Simulation summary

## HTaO3 (R-3c)
PBEsol results
average volume per atom: 9 Å³/atom

## Ti6CN5 (C2/m), +3% biaxial strain parallel to (001)
PBE results
average volume per atom: 10 Å³/atom